Crystal  System  Functional  Remark  Formation energy E^f[X^q] of the lowest-energy site, q = +1 [eV]  Most-stable-site formation energy (charge -1, only hydridic H counted at -1) [eV]  Formation energy at the energetically preferred site for a hydroxyl beside a pair of trapped electrons, net charge -1 [eV]
H_i in a-InGaZnO4 (quench rate 3 K/ps)  model 2 (168 atoms/cell), Fermi level at EC, reservoir ½H2  HSE06  a learned potential made the glass; not checked against measurements  -0.97  0.92  0.49